Computed values

HCHO(ad) → HCO(ad) + H(ad) on Cp/Ir(111) (Cp precoverage 1.9 × 10¹⁴ cm⁻²) (A = 1.61 nm²) was studied in RPBE//rev-vdW-DF2 (remark: the layer has a lower arrangement that the search missed; the saddle is mainly another motion than the bond's breaking; the clean surface's cell may differ in width; the clean surface's value is doubtful), where its change in transition-state energy from the clean surface, with both energies relative to the gas equals 0.07 eV.
the reaction Cu(P(CH3)3)(acac)* → Cu(P(CH3)3)* + acac* on Al-terminated θ-CuAl2(001) precovered with 10.9 Al per nm² (1.83 nm² cell, acac: acetylacetonate) was studied in rev-vdW-DF2 (remark: this method missed its lab check on clean surfaces' barriers; the saddle has no imaginary mode on a rigid slab; an earlier saddle may be higher; it binds differently on the clean surface; the clean surface's cell may differ in width; the clean surface's value is doubtful), where its change in transition-state energy from the clean surface, with both energies relative to the gas equals 0.52 eV.
Within RPBE//rev-vdW-DF2, the reaction CH3OH* → CH3O* + H* on Mo(110) precovered with 2.3 acac per nm² (1.75 nm² cell, acac: acetylacetonate) (remark: the layer has a lower arrangement that the search missed; the barrier may be too high, as the path starts above the reactants' lowest state; the clean surface's cell may differ in width) is found to have a change in transition-state energy from the clean surface, with both energies relative to the gas of 0.48 eV.
the reaction Mo(N(CH3)2)4* → Mo(CH3NCH2)(N(CH3)2)3* + H* on Si-terminated tetragonal MoSi2(112) precovered with 4.8 CH3 per nm² (A = 1.65 nm²) was studied in RPBE//rev-vdW-DF2 (remark: the barrier may be too high, as the path starts above the reactants' lowest state; the clean surface was searched harder than the layer; it binds differently on the clean surface), where its change in transition-state energy from the clean surface, with both energies relative to the gas equals 3.14 eV.